1. Ti4Ta2NbMoC8 (space group Pm): WC calculated energy band gap 0.00 eV